Computed values

Q: What does r²SCAN+rVV10//rev-vdW-DF2 give for MoO_ads → Mo_ads + O_ads on Mo5Si3(110), Si-terminated (remark: the same calculation in rev-vdW-DF2 missed its lab check; the saddle has no imaginary mode on a rigid slab)?
A: The activation barrier from the adsorbed reactant is 0.72 eV.

Task: estimate the rev-vdW-DF2 result for the dissociation of MoO(HCl)(NH)* into MoO(NH)* and HCl* on Mo/N-terminated β-Mo2N(001) (remark: this method missed its lab check; the barrier may be far too high, as the path may not begin at the reactant's lowest pose; only an estimate, as no saddle converged).
Answer: activation barrier from the adsorbed reactant 0.97 eV

Task: estimate the optB88-vdW//rev-vdW-DF2 result for the dissociation of adsorbed RuCl(CO) into adsorbed RuCl and CO on Al-terminated RuAl(100) with 5.6 preadsorbed C atoms per nm² (A = 1.07 nm²) (remark: the same calculation in rev-vdW-DF2 missed its lab check on clean surfaces' barriers; the surface itself rearranges; the layer rearranges into a higher form than its reference, and a lower one may exist; the barrier may be too high, as the path starts above the reactants' lowest state; the barrier may be too low, as DFT didn't follow the whole path).
Answer: activation barrier from the adsorbed reactant 1.50 eV and reverse activation barrier from the separately adsorbed products 1.22 eV

Q: What does optB88-vdW//rev-vdW-DF2 give for AlClI2* → AlClI* + I* on Al/Co-terminated CoAl(110) (remark: the same calculation in rev-vdW-DF2 missed its lab check; an adsorbate has partly split)?
A: The activation barrier from the adsorbed reactant is 0.10 eV.

Q: What does rev-vdW-DF2 give for BHCl2* → BHCl* + Cl* on Ru(0001) (remark: this method missed its lab check)?
A: The activation barrier from the adsorbed reactant is 0.08 eV and the energy of the transition state relative to the gas-phase reactant is -2.07 eV.

Task: estimate the RPBE//rev-vdW-DF2 result for SiHCl2* → SiHCl* + Cl* on Mo(110) (remark: the saddle is mainly another motion than the bond's breaking).
Answer: activation barrier from the adsorbed reactant 0.02 eV

Q: What does optB88-vdW//rev-vdW-DF2 give for scission of HN(CH3)2* into N(CH3)2* and H* on the (011) face of IrSi terminated by Si (axes b < a < c) (remark: the same calculation in rev-vdW-DF2 missed its lab check)?
A: The activation barrier from the adsorbed reactant is 0.79 eV and the energy of the transition state relative to the gas-phase reactant is -0.91 eV.

Q: What does optB88-vdW//rev-vdW-DF2 give for the reaction CH3CH(O)CH2NCH* → CH3CH(O)CH2NC* + H* on Ni-terminated δ-Ni2Si(100) (axes b < a < c) (remark: the same calculation in rev-vdW-DF2 missed its lab check)?
A: The activation barrier from the adsorbed reactant is 1.07 eV.

Q: What does RPBE//rev-vdW-DF2 give for the bond scission step SiH3OC(CH3)(CHC(CH3)(O))* → SiH2OC(CH3)(CHC(CH3)(O))* + H* on the Ru/Si termination of CsCl-type RuSi(110) (remark: a lower, chelated state may have been missed; it probably has a faster way to split)?
A: The activation barrier from the adsorbed reactant is 0.29 eV.

Task: estimate the rev-vdW-DF2 result for CNH* → CN* + H* on Al/Sc-terminated Al3Sc(111) (remark: this method missed its lab check).
Answer: activation barrier from the adsorbed reactant 0.96 eV

Q: What does r²SCAN+rVV10//rev-vdW-DF2 give for the reaction Ti(NH2)F2* → Ti(HF)(NH)F* on N/Ti-terminated TiN(100) (remark: the same calculation in rev-vdW-DF2 missed its lab check; only an estimate, as no saddle converged)?
A: The activation barrier from the adsorbed reactant is 2.44 eV.

Task: estimate the r²SCAN+rVV10//rev-vdW-DF2 result for the dissociation of adsorbed RhF into adsorbed Rh and F on Rh(111) (remark: the same calculation in rev-vdW-DF2 missed its lab check; the slab's lower magnetic state isn't used).
Answer: activation barrier from the adsorbed reactant 0.70 eV

Q: What does RPBE//rev-vdW-DF2 give for the reaction Al(N(CH3)2)(dmap)* → Al(dmap)* + N(CH3)2* on Al/Ni-terminated NiAl(110) (dmap: 1-dimethylamino-2-propoxide)?
A: The activation barrier from the adsorbed reactant is 1.08 eV.

Task: estimate the optB88-vdW//rev-vdW-DF2 result for the reaction Al(C2H5)* → Al* + C2H5* on Al-terminated θ-CuAl2(001) (remark: the same calculation in rev-vdW-DF2 missed its lab check).
Answer: activation barrier from the adsorbed reactant 0.31 eV

Q: What does optB88-vdW//rev-vdW-DF2 give for RhF* → Rh* + F* on the Si-terminated (011) facet of RhSi (MnP structure type, axes b < a < c) (remark: the same calculation in rev-vdW-DF2 missed its lab check; a bond is so stretched that an adsorbate may be little more than its pieces)?
A: The activation barrier from the adsorbed reactant is 0.19 eV.

Q: What does RPBE//rev-vdW-DF2 give for the reaction SiCl2(CH3)2* → SiCl(CH3)2* + Cl* on W(110) (remark: the reactant is unbound in this method, so this means little)?
A: The activation barrier from the adsorbed reactant is 0.64 eV.